DFT results

| compound | symmetry | case | method | remark | result |
|---|---|---|---|---|---|
| AlB2-type NbB2 | P6/mmm | +6.75% shear strain between [1-100] and [11-20] | PBEsol | - | electronic DOS in a window of about ±0.2 eV centered on the Fermi energy 0.332 states/eV per atom; average electron speed at the Fermi level 8.195 10⁵ m/s; energy difference ΔE with respect to the unstrained lattice 32.38 meV atom⁻¹; τ_shear 16.91 GPa |
| Ga3 Ir4 Zn1 | R-3m | - | HSE03 | - | electronic DOS in a window of about ±0.2 eV centered on the Fermi energy 0.123 states/eV per atom |
| Fe1 Ga1 Ir1 Pt1 | F-43m | - | r2SCAN+rVV10 | - | electronic DOS in a window of about ±0.2 eV centered on the Fermi energy 0.743 states/eV per atom; average electron speed at the Fermi level 2.891 10⁵ m/s; electron spin polarization in an energy window around EF -49.73 %; largest local spin magnetic moment μ_spin 3.320 μB |
| Cu4 Hf1 Sc5 | P4/mmm | - | PBEsol | - | electronic DOS in a window of about ±0.2 eV centered on the Fermi energy 0.810 states/eV per atom; G_Hill 45.91 GPa; isotropic Young's modulus in the Voigt–Reuss–Hill (VRH) scheme 118.3 GPa; second-order elastic constant C11 147.7 GPa; second-order elastic constant C12 65.31 GPa; second-order elastic constant C13 67.73 GPa |
| TiPdCuIn | F-43m | - | MS-PBEl | - | electronic DOS in a window of about ±0.2 eV centered on the Fermi energy 0.498 states/eV per atom; average electron speed at the Fermi level 3.637 10⁵ m/s |
| C1 Hf1 Si1 W1 | R3m | at p = 10 GPa | LDA | doubtful: the average over energy may be far from the value at the Fermi level itself, and can even change the other way | electronic DOS in a window of about ±0.2 eV centered on the Fermi energy 0.322 states/eV per atom |
| Al4 Cu1 Ni5 | P4/mmm | - | BEEF-vdW | doubtful | electronic DOS in a window of about ±0.2 eV centered on the Fermi energy 0.492 states/eV per atom |
| Pd7 W1 | Fm-3m | - | r2SCAN | - | electronic DOS in a window of about ±0.2 eV centered on the Fermi energy 0.898 states/eV per atom |